Crystal & Symmetry & Functional & D(E) averaged from about 0.4 eV below to about 0.4 eV above E$_{F}$ [states/eV per atom] \\
\hline
Hf$_{2}$MoC$_{3}$ & No. 12 & HSE06 & 0.169 \\